Simulation summary

Task: estimate the DFT-PBEsol result for Pt4Pd5 [I4/mmm, no. 139] (at 6 GPa).
Answer: mean atomic volume 14.5 Å³/atom

Task: estimate the DFT-r2SCAN result for Ti5Nb [Amm2] (-2% uniaxial strain along [001]).
Answer: mean atomic volume 17.3 Å³/atom